We ran HSE06 on r2SCAN geometries on shear displacement of 1/2[1-10] across the (111) slip plane in GaP in F-43m, cubic (in the glide set) (remark: not checked against measurements) and found that its unstable stacking fault energy γ_usf with in-plane relaxation also allowed is 1447 mJ/m².
We ran r2SCAN+rVV10 on polar orthorhombic (Pca21) ZrO2 with Zn on 3.12% of the cation sites and compensating vacancies on 1.56% of the O sites ((111) film at +2% biaxial strain, one quasi-random Zr31ZnO63 cell, single domain, axis 1 the long one and 3 along the polarization as counted from fluorite) and found that its clamped-ion contribution to the piezoelectric constant e33 is 0.60 C/m2, its internal-strain term of e33 is -1.89 C/m2 and its C33 at fixed internal atomic coordinates is 404 GPa.